{"compound": "(111) cubic RuCa2H6 surface", "space_group": "Fm-3m, No. 225", "system": "8.2 Å thick film", "method": "GW (G0W0 from r2SCAN)", "calculated band gap [eV]": 4.2}